When the recoil ejection of F from the surface of initially bare TiN(100), with N replaced by 3 F at 2.8 per nm² (F knocked outward at 0° to the surface normal, starting 2.13 Å below the highest atom, 4 F-Ti bonds to the substrate, 0.71 nm² supercell at 0 K) is calculated with r²SCAN molecular dynamics (remark: not checked against measurements; the fragment may still share charge with the slab where its flight was stopped; a weaker kick sends it skimming sideways, and might free it in the end; from the kinematics of one elastic head-on hit from behind, so not a sputtering threshold), the minimum incident He ion energy to reach the recoil threshold is 13.2 eV, the minimum incident Ne ion energy to reach the recoil threshold is 7.59 eV, the minimum incident Ar ion energy to reach the recoil threshold is 8.68 eV, the minimum incident Kr ion energy to reach the recoil threshold is 12.6 eV, the minimum incident Xe ion energy to reach the recoil threshold is 17.2 eV and the knock-on threshold (incident electron energy) is 61.9 keV.
We ran r²SCAN molecular dynamics on the recoil ejection of Cl from the surface of pristine Cu(110) after an uptake of 5.6 Cl atoms nm⁻² (Cl recoil perpendicular to and away from the surface, outermost site, 2 Cl–Cu surface bonds, cell area 0.72 nm², 0 K) (remark: this method missed its lab check on differences between elements' cohesive energies; from the kinematics of one elastic head-on hit from behind, so not a sputtering threshold) and found that its minimum incident He ion energy to reach the recoil threshold is 10.7 eV, its minimum incident Ne ion energy to reach the recoil threshold is 4.23 eV, its minimum incident Ar ion energy to reach the recoil threshold is 3.93 eV, its minimum incident Kr ion energy to reach the recoil threshold is 4.68 eV, its minimum incident Xe ion energy to reach the recoil threshold is 5.84 eV and its knock-on threshold (incident electron energy) is 59.7 keV.
We ran r²SCAN molecular dynamics on the recoil ejection of F from the surface of rearranged form of fluorinated wurtzite ZnO(10-10), with F (kick 25° from the outward normal at a random open azimuth to the F atom, which has 2 F-Zn bonds to the surface and is outermost, 1.34 nm² cell at 0 K) (remark: not checked against measurements; a weaker kick sends it skimming sideways, and might free it in the end; from the kinematics of one elastic head-on hit from behind, so not a sputtering threshold) and found that its minimum incident He ion energy to reach the recoil threshold is 11.3 eV, its minimum incident Ne ion energy to reach the recoil threshold is 6.53 eV, its minimum incident Ar ion energy to reach the recoil threshold is 7.47 eV, its minimum incident Kr ion energy to reach the recoil threshold is 10.8 eV, its minimum incident Xe ion energy to reach the recoil threshold is 14.8 eV and its knock-on threshold (incident electron energy) is 53.7 keV.
We ran r²SCAN molecular dynamics on the recoil ejection of Si from the surface of bare Si0.5Ge0.5(100)-p(2×2) with asymmetric dimers (kick along the outward normal to Si, 2 Si-Si and 1 Si-Ge bonds to the surface, 0.94 Å below the highest atom, 1.22 nm² cell at 0 K) (remark: not checked against measurements; from the kinematics of one elastic head-on hit from behind, so not a sputtering threshold) and found that its minimum incident He ion energy to reach the recoil threshold is 15.6 eV, its minimum incident Ne ion energy to reach the recoil threshold is 7.02 eV, its minimum incident Ar ion energy to reach the recoil threshold is 7.04 eV, its minimum incident Kr ion energy to reach the recoil threshold is 9.08 eV, its minimum incident Xe ion energy to reach the recoil threshold is 11.8 eV and its knock-on threshold (incident electron energy) is 81.0 keV.